Calculated properties

C10H8 (P2_1/c); HSE06+D3; minimum first-shell distance around H: 1.083 Å; maximum first-shell H–neighbour separation r_max: 1.084 Å
C10H10Br4N2Pt (C2/m); HSE06+D3; minimum first-shell distance around H: 1.030 Å; maximum first-shell H–neighbour separation r_max: 1.082 Å
C16H6Cl2N4 (P21/c); r²SCAN+D3(BJ); minimum first-shell distance around H: 1.081 Å; maximum first-shell H–neighbour separation r_max: 1.083 Å
C12H6N2O2S (P2_1/c); HSE06+D3; minimum first-shell distance around H: 1.079 Å; maximum first-shell H–neighbour separation r_max: 1.083 Å